Density: calculated and measured

### BaMnSnSe4 (Fdd2)
| source | value | notes |
|---|---|---|
| experiment | 4.887 g/cm³ | orthorhombic, calculated from X-ray cell |
| r²SCAN+rVV10 | 4.88 g/cm³ | calculated |

### tetragonal CsN3
| source | value | notes |
|---|---|---|
| experiment | 3.5 g/cm³ | approximate |
| HSE06 | 3.21 g/cm³ | calculated |
| r²SCAN | 3.32 g/cm³ | calculated |
| r²SCANh | 3.33 g/cm³ | calculated |

### Ti2O3 (R-3c)
| source | value | notes |
|---|---|---|
| experiment | 4486 kg/m³, or 4.486 g/cm³ | corundum, calculated density |
| experiment | 4.53 g/cm³ | 298 K |
| experiment | 4.6 g/cm³ | trigonal |
| LDA | 4.804 g/cm³ | calculated |

### Ga2(SeO4)3 (R-3)
| source | value | notes |
|---|---|---|
| experiment | 4.13 g/cm³ | rhombohedral, powder, X-ray density |
| experiment | 4.1 g/cm³ | rhombohedral, powder |
| r²SCAN | 4.08 g/cm³ | calculated |
| r²SCAN+rVV10 | 4.16 g/cm³ | calculated |
| HSE06 | 4.02 g/cm³ | calculated |